Computed values

compound, space group, system, method, remark, result, measured
ZrIn3, I4/mmm, "(100) face, slab thickness = 4.2 Å", GGA-PBEsol, -, specific surface energy 1.25 J/m^2, -
SiGeS4, I41/a, -, vdW-DF, -, heat of formation -0.64 eV per atom, -
MgZn2Cd2HgTe6, Cm, -, Hartree-Fock, doubtful: it includes the strain energy of another functional's geometry, mixing energy relative to Mg3Cd2HgTe6 and Zn3Cd2HgTe6 in the Cm structure 1.623 meV/atom, -
Ca2Zn3InGa4, P-4m2, "neutral interstitial H atom, 30-atom host supercell, chemical potentials taken from the elemental phases", r²SCAN, -, defect formation energy 0.36 eV, -
Na3Li3ZnNi2O6, P31m, -, MACE-MPA-0 (machine-learned potential), -, aggregate shear-wave velocity V_S 3.196 km/s; Debye temperature (elastic) 473.3 K, -
Ge9Si7, Cm, "neutral Si vacancy (site 1 of 7), 48-atom cell", GFN1-xTB (tight binding), -, calculated energy separation between the highest filled and lowest empty states 0.000 eV, -
tetragonal CsSrCl3, -, -, HSE, -, heat of formation -2.44 eV per atom, -
NbVS5, P21/m, -, rVV10, -, density of electronic states g(E) within roughly 0.4 eV on either side of the Fermi level 0.440 states/eV per atom, -
RbTiSe2, -, "(001)-oriented film, around 8 Å in thickness, indices relative to the ordered structure's axes", HISS, -, CBM depth below vacuum 3.38 eV, -
LaPdP, P63/mmc, -, optB88-vdW, doubtful, density of electronic states g(E) within roughly 0.4 eV on either side of the Fermi level 0.383 states/eV per atom, -
Ag2CO3, P21/m, "Co atom occupying a C lattice site, 1 of 6 replaced", HSE, "doubtful: the moment doesn't fit the electron count, so bands are partly filled on this k-mesh", calculated largest spacing between adjacent energy levels near the Fermi level 1.496 eV; calculated energy separation between the highest filled and lowest empty states 0.000 eV; net spin magnetisation per cell 4.167 μB; largest local spin magnetic moment μ_spin 2.898 μB, "undoped Ag2CO3 (monoclinic, P21/m): band gap = 2.5 eV"
HfTa5W6, Immm, "(001) surface, 20.5 Å film", r²SCAN, -, specific surface energy 3.08 J/m^2, -
KNaPdS2, Cmc21, "(010) face, slab thickness = 22.0 Å", r2SCAN+D3(BJ)+SOC, doubtful: it includes the strain energy of another functional's geometry, specific surface energy 0.73 J/m^2, -
Ti2FeIr, Fm-3m, "neutral interstitial O atom, simulation box of 32 atoms", r²SCAN, -, density of electronic states g(E) within roughly 0.4 eV on either side of the Fermi level 0.525 states/eV per atom; spin polarization near the Fermi level 30.47 %; net spin magnetisation per cell 7.415 μB; largest local spin magnetic moment μ_spin 1.994 μB, -
CsRbTe3, Cmc21, -, HSE, -, calculated energy gap 1.30 eV, -
Ti2WMoS8, Pmm2, -, rVV10, -, density of electronic states g(E) within roughly 0.4 eV on either side of the Fermi level 0.583 states/eV per atom, -